Computed values

clean Ag(111), ordered monolayer of the carboxylic acid C12H25NO2 (R-COOH → RCOO* + ½ H2, R = 11-aminoundecyl), 2-molecule cell, 3.97 molecules/nm²
functional: BEEF-vdW on rev-vdW-DF2 geometries
remark: this kind of calculation missed its lab check; such changes were mostly too negative
change in work function after coating (Δφ): -0.73 eV